Computed values

Calculations on triclinic GaSc2InN4 [No. 1] with SCAN (remark: doubtful: it includes the strain energy of another functional's geometry) yield an energy of mixing from GaIn3N4 and GaSc3N4 in the Cm structure of 42.44 meV/atom.